crystal  symmetry  case  theory  remark  result
tetragonal silver thiogallate  -  -  r2SCAN  -  elastic compliance sum S<sub>11</sub> + S<sub>12</sub> at 0 K 16.5 1/TPa; elastic compliance S<sub>13</sub> at 0 K -12.3 1/TPa; elastic compliance S<sub>33</sub> at 0 K 31.2 1/TPa
monoclinic Pr<sub>3</sub>Si<sub>2</sub>O<sub>7</sub>Cl<sub>3</sub>  P2<sub>1</sub>  at 600 kelvin  r2SCAN  -  frequency below which phonons contribute 50% of κ<sub>L</sub> in 100 nm grains 45 1/cm; frequency below which phonons contribute 90% of κ<sub>L</sub> in 100 nm grains 419 1/cm
Co(IO3)2  P21  -  r2SCAN and HSE06  signs depend on the cell's orientation  piezoelectric charge constant (d<sub>34</sub>) -27.0 pC/N; piezoelectric charge constant (d<sub>36</sub>) 3.8 pC/N
half-Heusler IrTaGe  -  -  r2SCAN  signs depend on the cell's orientation  e<sub>14</sub> 0.01 C/m²